Calculated properties

According to r²SCAN, RuIr2Zn9 in P63/mmc has a ΔHf of -0.20 eV atom⁻¹.
According to r²SCAN, a (110)-oriented ScZr₃Ru₄Te₄ surface in P-43m has a r²SCAN adsorption energy E_ads of molecularly adsorbed CH₄ of -0.25 eV.
According to HSE06, half-Heusler ZrPdGe in F-43m has a calculated minimum direct band gap of 1.71 eV and a calculated Eg^SOC of 0.85 eV.
According to HSE06+D3, TiIBr in R3m has a calculated band gap of 2.25 eV.
According to HSEsol, Cs₂PtBr₂Cl₄ in I4/mmm has a magnetization M of 0.00 μB per atom.
According to r²SCAN, Hf2Nb2Ge2C3 in R-3m has a ρ_calc of 9.43 g cm⁻³, an E_compound − E_competing phases of 95 meV/atom, a cohesive energy (E_coh) of 6.90 eV atom⁻¹ and a total density of states (TDOS) at EF of 0.36 per eV per atom.
According to RPBE, a (301)-oriented NiRh₈ surface in I4/mmm has a N adsorption energy (RPBE) of -0.31 eV, an O adsorption energy (RPBE) of 0.34 eV and a DFT-RPBE ΔΔE_ads(N − O) of -0.65 eV.
According to r²SCAN, a neutral vacant magnesium site in Mg₁₁V₁₀O₂₁ in P-3m1 has a total magnetic moment change ΔM upon vacancy formation of 0.00 μB.
According to r²SCAN, KGaTe2 in I4/mcm has an average volume per atom of 32.6 Å³ per atom.
According to r²SCAN, LaTiN₂ in P4/nmm has a calculated band gap of 0.00 eV.
At the r²SCAN level, HfTaMn4 in P-6m2 shows a ΔHf of -0.14 eV atom⁻¹.
At the r²SCAN level, a (01-12)-oriented TaWTcC₂N surface in P3m1 shows an E_surf of 3.17 J/m^2.
According to r²SCAN+rVV10, a (132)-oriented BiSbSe₂S₂ surface in Cmc2₁ has an E_surf of 0.42 J/m^2.
At the r²SCAN level, the (0001) surface of Hf19C11P5S4 in P3m1 shows an E_surf of 0.04 J/m^2.
According to r²SCAN, a (010)-oriented LaPtAuSn₂ surface in P2₁/m has an E_surf of 0.99 J/m^2.
At the r²SCAN+rVV10 level, Ba₂La₈Al₂BiO₃Te in Cmmm shows a shear modulus G of 31 GPa and a Young's modulus E of 79 GPa.